DFT results

| formula | symmetry | case | functional | remark | result |
|---|---|---|---|---|---|
| gas-phase dissociative ionization e⁻ + HfMe(OMe) → Hf(OMe)⁺ + CH3 + 2 e⁻ | - | - | B2GP-PLYP-D3(BJ)//ωB97X-D3(BJ) | not checked against measurements | 0 K thermochemical limit for the reaction 8.95 eV |
| reaction Mo((CH3)3CN)* → Mo(CH3C(CH2)(CH3)N)* + H* on Mo(321) | - | - | rev-vdW-DF2 | this method puts whole depositions too far uphill | ΔEr (each adsorbed species calculated separately) -0.47 eV |
| a-InGaO (In:Ga = 1:5) | - | O atom (bonded to 3 Ga at 1.83 to 2.05 Å), pristine, quenched model 1 | r2SCAN with semicore states | such values missed their lab check; a learned potential made the glass | ¹⁷O quadrupole coupling constant (C_Q) 3.71 MHz |
| a-InGaZnO₄ (low density, 4.75 g/cc) | - | In atom (with a share of the trapped electrons; neighbours O at 2.14, 2.14, 2.20 and 2.31 Å; nearest metal Ga at 2.78 Å; 1.9 Å from the defect) at an O vacancy (charge 0; the missing O was bonded to 1 In, 1 Ga and 1 Zn; nearest metals Ga at 1.5 Å, In at 1.9 Å, Zn at 2.2 Å, Ga at 3.3 Å and Ga at 3.4 Å) | r2SCAN | such values missed their lab check, which had only other elements; a learned potential made the glass; the sign means little, as η is near 1 | ¹¹⁵In NQCC (C_Q) 214 MHz; quadrupolar asymmetry parameter ηQ 0.84 |
| subsurface interstitial H under the ferromagnetic Co(0001) surface | - | most stable subsurface site within 2.15 Å of the surface, 2.1 H per nm² | rev-vdW-DF2 | this method missed its lab check on pure metals | absorption energy per H atom with respect to H₂ gas (negative when exothermic) 0.26 eV; ΔE relative to on-surface H 0.82 eV |
| one Ti atom on a defect-free, freestanding hexagonal SiO₂ bilayer | - | at its adsorption site | r2SCAN+rVV10 | - | Bader charge of Ti 0.15 e; μ_Ti (Hirshfeld) 3.67 μ_B; total spin magnetic moment 4 μ_B; shortest Ti-O distance 2.45 Å |
| alpha-aluminium oxide | - | pair made of the aluminum vacancy and substitutional germanium on the aluminum site, ground-state configuration along the migration path | r2SCAN | a rival form or path lies close; not checked against measurements | lowest principal value of the elastic dipole tensor for q = -2, EF = E_VBM (positive = expansive) 2.4 eV; middle principal elastic dipole moment at charge -2, Fermi level at VBM (sign convention: positive expands the crystal) 13.1 eV; maximum principal elastic dipole, charge -2, EF − E_VBM = 0 (positive for expansion) 13.1 eV |
| α-quartz SiO2 | P3221 | Hf on Si's site next to interstitial O, charge -1, C1 symmetry | HSE06 at r2SCAN's lattice | - | d(O–Si) at the defect 1.787 Å |
| lanthanum-doped wurtzite Al₀.₇₅Sc₀.₂₅N (8.33% of cation sites) | - | (0001) layer under equibiaxial strain of +3%, one Al₃₂Sc₁₂La₄N₄₈ special quasi-random cell, domain-wall-free polarity inversion through the h-BN-like layered structure | r2SCAN+rVV10 | this method missed its lab check; real films switch at far lower fields | intrinsic coercive field from the maximum slope of the switching path, forward 17.9 MV/cm; intrinsic switching field from the maximum slope of the energy path, backward 16.5 MV/cm |
| ring-C6 adsorbed on Al-terminated γ-TiAl(110) | - | ring-C6: a ring of bare carbon atoms | rev-vdW-DF2 | the surface itself rearranges | shortest C-Al distance (adsorbate C, surface Al) 1.94 Å; shortest C-Ti distance (adsorbate C, surface Ti) 2.17 Å; longest intra-adsorbate C-C bond length 1.49 Å |
| gas-phase Co(O₂CH)⁺ production via e⁻ + Co(O₂CH)₂ → Co(O₂CH)⁺ + O₂CH + 2e⁻ | - | - | B2GP-PLYP-D3(BJ)//ωB97X-D3(BJ) | not checked against measurements | 0 K thermochemical limit for the reaction 12.63 eV |
| isolated Pd⁰–Sn⁰ atom pair | - | zero of energy at infinitely separated atoms, lowest electronic state obtained | scalar-relativistic ωB97M-V | not checked against measurements | potential energy of interaction with the atoms 1.4 Å apart 44.75 eV; potential energy of interaction with the atoms 1.5 Å apart 27.92 eV; potential energy of interaction with the atoms 1.6 Å apart 16.97 eV; potential energy of interaction with the atoms 1.8 Å apart 5.066 eV; potential energy of interaction with the atoms 2 Å apart 0.239 eV; potential energy of interaction with the atoms 2.2 Å apart -1.479 eV |
| the reaction CHCHC* → C2H2* + C* on Si-terminated C54-TiSi2(111) | - | - | r2SCAN+rVV10//rev-vdW-DF2 | the same calculation in rev-vdW-DF2 missed its lab check; the saddle has no imaginary mode on a rigid slab | forward activation barrier from the adsorbed reactant 1.25 eV |
| amorphous In-Ga-Zn oxide (In:Ga:Zn = 5:1:6) | - | Zn atom (bonded to 4 O; 3.29 Å from the defect) at an O vacancy holding two H (charge 0; as two H on metals; the missing O was bonded to 1 In and 3 Zn; nearest metals Zn at 1.9 Å, Zn at 1.9 Å, In at 2.1 Å, Zn at 2.2 Å and In at 3.6 Å) | LAK on r2SCAN geometries | such values missed their lab check; a learned potential made the glass; the sign means little, as η is near 1 | ⁶⁷Zn quadrupolar coupling constant C_Q 12.7 MHz |
| gas-phase dissociative ionization e⁻ + Rh(CO)(PMe3) → Rh(CO)⁺ + PMe3 + 2 e⁻ | - | - | PBE0-D3(BJ)//ωB97X-D3(BJ) | not checked against measurements | 0 K thermochemical limit for the reaction 9.66 eV |
| Ir(111) with adsorbed CF and no other surface species or termination layer | - | molecular adsorption, coverage 0.98 nm⁻² | RPBE | the same calculation in r2SCAN+rVV10 missed its lab check | binding energy to the surface (negative if bound) -4.79 eV |
| Si2H6 adsorbed on Si-terminated ZrSi2(021) (axes c < a < b) | - | - | optB88-vdW//rev-vdW-DF2 | the same calculation in rev-vdW-DF2 missed its lab check on binding energies; a pose with a barely broken bond is lower; some starts fell apart, so it may be short-lived | free energy of adsorption with harmonic vibrational contributions at 200 °C and 10 Pa 0.67 eV; free energy of adsorption with harmonic vibrational contributions at 300 °C and 10 Pa 0.91 eV; free energy of adsorption with harmonic vibrational contributions at 400 °C and 10 Pa 1.15 eV |
| the second transition state in the aqueous cleavage of the Si-N bond of Si(NH2)2-NH in the ring Si(NH2)2NH(SiH2NH)2 (a cluster model of silicon nitride) by water (helped by H3PO4) | - | 3 further explicit waters, etchant at 1 mol/L, associative path; at this point: 2 H transfers | B3LYP-D4/C-PCM | - | Si–N distance to the leaving group 1.730 Å; modulus of the imaginary frequency ωi 742 cm-1 |
| rutile tin(IV) oxide | P4₂/mnm, No. 136 | nickel interstitial | r2SCAN with HSE06 band edges | a lower state may be missing; an unsure finite-size correction; such peaks were too low in GaN | PL band maximum ħω_max for radiative capture of a CBM electron in charge state +3 1.11 eV |
| gaseous Ag(CO) | - | name: carbonylsilver | binary-encounter-Bethe (BEB) theory on Hartree-Fock orbitals with an ωB97M-V threshold | not checked against measurements; Hartree-Fock's electronic state may differ from DFT's | maximum total EI cross section 7.81 Å²; electron energy at the peak of the ionisation cross section 83 eV |
| hydroxylated monoclinic HfO2(-111), with 2.3 terminal OH and 2.3 bridging OH per nm² | - | surface O atom (bonded to 3 Hf, and to W of the adsorbate; 1.1 Å below the adsorbate-free surface's top heavy atom) beside the adsorbed product of the step O-H* + WF6 → O-WF5* + HF, coverage 0.76 per nm² | r2SCAN on r2SCAN+rVV10 geometries | the product may have lower forms | Q_Bader of O (ground state) -1.27 e; Q_Bader of O (final state, incl. core-hole charge) -0.79 e |
| GeCl₄ on NH-terminated TiN(111), with 1 ML NH in the next-layer N sites | - | molecular adsorption, coverage 1.08 nm⁻² | r2SCAN+rVV10 | an idealized termination; at best metastable, as a reacted form is lower in r2SCAN+rVV10 | substrate deformation energy E_def,sub 0.03 eV; adsorbate strain energy (distortion/interaction analysis) 0.31 eV; E_int between the deformed adsorbate and surface -0.99 eV; ΔEc,nl on adsorption (nonlocal dispersion term) -0.33 eV; ΔE_ZPE on adsorption -0.03 eV; maximum harmonic frequency of the adsorbate 394 cm-1 |
| LaAlO₃ with the perovskite structure | - | stress-free, space group Imma, pseudocubic axes a ≤ b ≤ c | PBEsol on r2SCAN+rVV10 geometries | not checked against measurements; its symmetry isn't settled | mean Born effective charge Z*aa of La 4.37 e; average Z*bb(La) 4.48 e; average dynamical effective charge of lanthanum in the c direction 4.48 e; mean Born effective charge Z*aa of Al 2.92 e; average Z*bb(Al) 2.91 e; average dynamical effective charge of aluminum in the c direction 2.91 e |
| HfO₂ (polar orthorhombic Pca2₁) doped with Mg on 3.12% of the cation sublattice and charge-balanced by vacancies on 1.56% of O sites | - | (111) epitaxial film, biaxial strain of -1%, alloy modelled by one Hf₃₁MgO₆₃ SQS, spatially uniform switching where the spacer layers turn polar and the polar layers turn into spacers | r2SCAN+rVV10 | not checked against measurements | total energy change on polarization reversal with the dopant configuration frozen 21.6 meV per formula unit; c-axis spontaneous polarization, half the polarization change on switching 52.8 μC cm⁻²; out-of-plane Ps 31.1 μC cm⁻² |